DFT results

Within DFT (PBEsol), a substitutional Sb impurity at the Ca site in perovskite MoCaO3 (25% Sb) is found to have a DOS within ~0.4 eV of EF of 0.489 states/eV per atom.